Simulation summary

formula; system; functional; remark; result
bare W(100); one impact of a neutral 8 eV He atom, incident along the normal, on a line that passes 1.87 Å from W at the top and 1.94 Å from W at the top, slab at 0 K; r2SCAN molecular dynamics; one trajectory, not a mean; "final kinetic energy of the remaining atoms after 113 fs 0.33 eV; final ΔE_pot (t = 113 fs) 0.28 eV; energy extracted by the damping forces emulating the rest of the solid over the whole 113 fs run 0.01 eV"
bare Pt(111); one impact of a neutral 6.8 eV Xe atom, incident at 45° from the normal, on a line that passes 0.70 Å from Pt at the top and 1.57 Å from Pt at the top, slab at 0 K; r2SCAN molecular dynamics; one trajectory, not a mean; "final kinetic energy of the remaining atoms after 378 fs 1.81 eV; final ΔE_pot (t = 378 fs) 1.05 eV; energy extracted by the damping forces emulating the rest of the solid over the whole 378 fs run 0.63 eV"